Computed values

When Ba2GaAgO4 [P4/mmm] is calculated with DFT-HSE06, the average volume per atom is 16.5 Å³ per atom.

We ran DFT-HSE06 on Ge3Se [No. 63] and found that its average volume per atom is 20.4 Å³ per atom.

We ran DFT-PBEsol on CuZnInSe3 [No. 8] and found that its average volume per atom is 23.5 Å³ per atom.

When Mo8Cr [No. 139] (biaxial ε∥ = -2%, (001) plane) is calculated with DFT-PBEsol, the average volume per atom is 14.5 Å³ per atom.

We ran DFT-r2SCAN on BeGa2Te4 [No. 82] (biaxial ε∥ = -1%, (001) plane) and found that its average volume per atom is 28.6 Å³ per atom.

We ran DFT-HSE06 on RhNi3Cu4 [I4/mmm] (at 20 GPa) and found that its average volume per atom is 10.8 Å³ per atom.

We ran rMS-RPBEl on Ba4Mg3Cu [No. 123] and found that its average volume per atom is 39.7 Å³ per atom.

When Y6As5S [No. 12] (biaxial ε∥ = +2%, (001) plane) is calculated with DFT-r2SCAN, the average volume per atom is 24.7 Å³ per atom.

We ran PET-OMAD-S (machine-learned potential) on Cd5Zn2S6Se [R3m] (-2% uniaxial strain along [0001]) and found that its average volume per atom is 23.4 Å³ per atom.

When LaPd2Al2 [No. 129] (biaxial ε∥ = +1.5%, (001) plane) is calculated with optPBE-vdW, the average volume per atom is 20.3 Å³ per atom.

We ran DFT-r2SCAN on BaZn2O3 [No. 71] and found that its average volume per atom is 13.3 Å³ per atom.

We ran DFT-r2SCAN on CuAg3Cd2Ge2S4Se4 [C2] and found that its average volume per atom is 23.8 Å³ per atom.

When ordered ScAs0.5Sb0.5 [No. 123] is calculated with TM, the average volume per atom is 22.5 Å³ per atom.

When PdGeSe4 [No. 10] (biaxial ε∥ = +1%, (100) plane) is calculated with r2SCAN+D3(BJ), the average volume per atom is 22.5 Å³ per atom.

When ordered Ta0.5Nb0.5N [No. 25] (ordered Pmm2 structure with 25% unlike-atom pairs) is calculated with SevenNet-0 (machine-learned potential), the average volume per atom is 11.7 Å³ per atom.

We ran DFT-PBEsol on CsRbOsO4 [No. 82] (ordered I-4 structure with 100% unlike-atom pairs) and found that its average volume per atom is 26.2 Å³ per atom.